defect complex of an oxygen vacancy and an added nitrogen atom near the a-Al2O3/a-In3GaZn2O8 heterointerface, 6.7 angstroms inside the In3GaZn2O8 (amorphous) from interface 2 by TASK (remark: one site in one model; a metastable level in HSE06; the glass itself may hold the carrier; includes a wider rearrangement of the stack; an unsure charge correction; the same calculation in HSE06 missed its lab check) → +4/+3 CTL referenced to the VBM of amorphous In3GaZn2O8 0.80 eV
N_O point defect close to the interface of amorphous HfO2 on amorphous In3GaZn2O8, 6.4 angstroms inside the In3GaZn2O8 (amorphous) from interface 1 by r2SCAN (remark: one site in one model; one charge is only metastable; the glass itself may hold the carrier; includes a wider rearrangement of the stack; the same calculation in HSE06 missed its lab check) → +2/+1 CTL referenced to the VBM of amorphous In3GaZn2O8 1.44 eV